zinc gallium titanium nitride (ZnGaTiN₃) (#9) by DD-RSH-CAM with spin-orbit coupling → calculated DD-RSH-CAM direct–fundamental gap difference Eg,dir − Eg 0.10 eV
WTeO₆ (#148) by DD-RSH-CAM with spin-orbit coupling → calculated DD-RSH-CAM direct–fundamental gap difference Eg,dir − Eg 0.53 eV